Computed values

SnPbZrTiO6 (Pmm2) by PBEsol (remark: doubtful: the cell and its end members may not have kept one structure) -> Pb2ZrTiO6–Sn2ZrTiO6 mixing energy (P4mm endmembers as reference) -0.415 meV atom⁻¹